{"compound": "Au3TaS2Te2", "space_group": "Cmm2", "method": "r2SCAN", "E_form [eV/atom]": -0.4}
{"compound": "Ni₄GeSi₃", "space_group": "#4", "method": "PET-OMat-S (machine-learned potential)", "remark": "doubtful: it relaxed to a cell whose proportions differ from the given one's by over 8%", "E_form [eV/atom]": -0.4}
{"compound": "Al3PAs2", "space_group": "I-4m2", "method": "PBEsol", "E_form [eV/atom]": -0.5}
{"compound": "Tm₂Mn₂O₇", "space_group": "#227", "method": "PBE+U", "E_form [eV/atom]": -2.9}
{"compound": "InGaSTe", "space_group": "#69", "method": "AM05", "remark": "doubtful: it includes the strain energy of another functional's geometry", "E_form [eV/atom]": -0.2}
{"compound": "Ta8N5", "space_group": "Cmmm", "method": "PET-OMat-S (machine-learned potential)", "E_form [eV/atom]": -0.9}
{"compound": "Zr₄Cu₄HgGe", "space_group": "#65", "method": "SevenNet-0 (machine-learned potential)", "E_form [eV/atom]": -0.3}
{"compound": "Pd2Ag3Cu2Ga", "space_group": "Pmmm", "method": "PET-OMat-S (machine-learned potential)", "E_form [eV/atom]": -0.1}
{"compound": "TiCoCuAl", "space_group": "P4mm", "method": "PET-OMat-S (machine-learned potential)", "E_form [eV/atom]": -0.4}
{"compound": "Cd2ZrTiO4S2", "space_group": "I4mm", "method": "PBE", "remark": "doubtful: it includes the strain energy of another functional's geometry", "E_form [eV/atom]": -1.8}
{"compound": "Au₉Ag₂CuIn₃", "space_group": "#156", "method": "rev-vdW-DF2", "E_form [eV/atom]": 0.0}
{"compound": "MnFePd₂", "space_group": "#119", "method": "PET-OMat-S (machine-learned potential)", "remark": "not the ground state", "E_form [eV/atom]": -0.1}
{"compound": "Co₃Ni", "space_group": "#221", "method": "r2SCAN", "remark": "doubtful: it includes the strain energy of another functional's geometry", "E_form [eV/atom]": 0.0}
{"compound": "SrCaSn₂O₆", "space_group": "#121", "method": "PBEsol", "E_form [eV/atom]": -2.3}
{"compound": "AsTaO₄", "space_group": "#52", "method": "r2SCAN", "E_form [eV/atom]": -2.3}
{"compound": "Hg₇SeSTe₅", "space_group": "#8", "method": "PBEsol", "remark": "doubtful: it includes the strain energy of another functional's geometry", "E_form [eV/atom]": -0.2}
{"compound": "Cs2N2O3S3", "space_group": "Pm", "method": "RPBE", "remark": "doubtful: it includes the strain energy of another functional's geometry", "E_form [eV/atom]": -0.4}
{"compound": "SrNbSbS₆", "space_group": "#149", "method": "RPBE", "remark": "doubtful: it includes the strain energy of another functional's geometry", "E_form [eV/atom]": -0.7}
{"compound": "MgSnO₂", "space_group": "#11", "method": "MACE-MPA-0 (machine-learned potential)", "remark": "doubtful: it includes the strain energy of another functional's geometry", "E_form [eV/atom]": -1.9}
{"compound": "NaAgB₂C₂", "space_group": "#164", "method": "PBEsol", "E_form [eV/atom]": 0.2}
{"compound": "Ba₃SrZr₂Hf₂O₁₂", "space_group": "#107", "method": "r2SCAN", "remark": "doubtful: it includes the strain energy of another functional's geometry", "E_form [eV/atom]": -3.6}
{"compound": "Ba₃SnTi₂O₉", "space_group": "#123", "method": "r2SCAN", "E_form [eV/atom]": -3.1}
{"compound": "Zn₆PAs₃", "space_group": "#166", "method": "LDA", "E_form [eV/atom]": 0.1}
{"compound": "AuSn₈Sb", "space_group": "#21", "method": "rSCAN", "remark": "doubtful: it includes the strain energy of another functional's geometry", "E_form [eV/atom]": 0.1}
{"compound": "Mg₃ZnSe₄", "space_group": "#156", "method": "r2SCAN", "E_form [eV/atom]": -1.3}
{"compound": "HfTi₄N₅", "space_group": "#87", "method": "PET-OMat-S (machine-learned potential)", "E_form [eV/atom]": -1.8}
{"compound": "ScCoO₃", "space_group": "#167", "method": "PBEsol", "E_form [eV/atom]": -2.2}
{"compound": "monoclinic NbTe₂", "space_group": "#12", "method": "PET-OMAD-S (machine-learned potential)", "remark": "doubtful: it includes the strain energy of another functional's geometry", "E_form [eV/atom]": -0.5}
{"compound": "B₂NP", "space_group": "#187", "method": "r²SCAN+rVV10", "E_form [eV/atom]": 0.1}
{"compound": "MoRe₃S₄Te₄", "space_group": "#160", "method": "r2SCAN", "remark": "doubtful: it includes the strain energy of another functional's geometry", "E_form [eV/atom]": -0.5}
{"compound": "ScBN₂", "space_group": "#8", "method": "PET-OMAD-S (machine-learned potential)", "E_form [eV/atom]": -1.1}
{"compound": "Si₄GeSn₃", "space_group": "#8", "method": "r2SCAN", "E_form [eV/atom]": 0.2}